DFT results

Calculations on Ga₃CoSm₂ (Pmm2, No. 25) with the free ion's multiplets yield a free f ion's effective moment at 300 K of 1.6 μB.
Calculations on Ir₂TeBr₅ (P1̄, No. 2) with r²SCAN+D4 yield a formation energy of -0.37 eV/atom.